Crystal & Space group & Case & Method & Remark & Axial ⁹¹Zr hyperfine coupling b (A∥ = a + 2b) [MHz] \\
\hline
monoclinic ZrO2 & P21/c & F on O's site next to N on O's site, charge -1, spin 1/2, on the O site with 4 Zr at a mean 2.21 Å and the O site with 3 Zr at a mean 2.09 Å, about C1 symmetry, nucleus: Zr with 7 O at 2.08 to 2.26 Å, 3.24 Å from the atom with the most spin & r2SCAN on HSE06 geometries & hardly checked against measurements for such a metal; the orbital term is left out, and may be large; the isotropic part lacks core polarization; in a test radical the isotropic part was over 25% off the all-electron value & -6.37 \\